First-principles data

Al₂O₃/Ge(001), Ge atom (bonded to 1 N at 1.92 Å and 3 Ge at 2.44 to 2.54 Å; bonded to the added N; 1.9 Å into the Ge from the interface) at a Ge dangling bond (backed by three Ge) with N in place of the Ge (charge -1; spin moment 1 μB; 1.1 Å into the Ge from the interface) in a stack by HSE06 ΔSCF (remark: atoms' shifts narrowly missed their lab check; one small model of the interface; the mean of any spin-split line) -> Ge 2p core-level shift relative to the same atom in the defect-free structure 0.09 eV
zinc blende ZnS, Ge_Zn center, charge +2, atom: Ge with 4 S at 2.26 Å, part of the defect by r2SCAN ΔSCF (remark: such values missed their lab check) -> Ge 2p binding energy minus that of germanium substituting for zinc in charge state 0 2.42 eV, initial-state term of ΔEB(Ge 2p) (reference: Ge on the Zn site, defect charge 0) 2.62 eV, final-state screening term in ΔEB(Ge 2p) relative to Ge_Zn(q = 0) -0.20 eV
GeO₂/Ge(001), Ge atom (bonded to 1 H at 1.51 Å, 1 O at 1.78 Å and 2 Ge at 2.41 to 2.42 Å; bonded to the added H; 1.0 Å into the Ge from the interface) at interstitial H (charge -1; 0.1 Å into the amorphous GeO2 from the interface) in a stack by r2SCAN ΔSCF on HSE06 geometries (remark: atoms' shifts narrowly missed their lab check; one small model of the interface; includes a wider rearrangement of the stack; atoms move off their sites) -> Ge 2p core-level shift relative to the same atom in the defect-free structure -0.79 eV
HfO₂/SiO₂ dielectric stack on the (001) surface of Si₀.₇₅Ge₀.₂₅ constrained in plane to the Si lattice constant, Ge atom (bonded to 2 Si at 2.35 Å, 1 P at 2.35 Å and 1 Ge at 2.45 Å; bonded to the added P; 1.8 Å into the Si0.75Ge0.25 from the Si0.75Ge0.25/SiO2 interface at the channel's lower face) at a Si dangling bond (backed by two Ge and one Si) with P in place of the Si (charge 0; 0.5 Å into the Si0.75Ge0.25 from the Si0.75Ge0.25/SiO2 interface at the channel's lower face) in a stack by PBEsol ΔSCF on HSE06 geometries (remark: atoms' shifts narrowly missed their lab check; one small model of the interface; the alloy is an ordered stand-in) -> Ge 2p core-level shift relative to the same atom in the defect-free structure 0.24 eV, contribution of initial-state effects to the germanium 2p XPS shift compared with the same atom without the defect 0.22 eV, Ge 2p ΔBE, final-state part (with defect minus without, same atom) 0.02 eV
diamond-cubic Ge in Fd-3m, N on Ge's site next to a vacancy of Ge, at the measured lattice, charge -1, atom: Ge with 1 N at 1.95 Å and 3 Ge at 2.47 to 2.53 Å, 2.0 Å from the defect by r2SCAN ΔSCF (remark: such values missed their lab check; the ground state's spin is unsure; one k-point can split like atoms by about 0.3 eV) -> Ge 2p core-level binding energy shift from the defect-free crystal 0.27 eV, initial-state term of ΔEB(Ge 2p) (defective minus perfect crystal) 0.13 eV, final-state contribution to the Ge 2p core-level shift relative to the perfect crystal 0.14 eV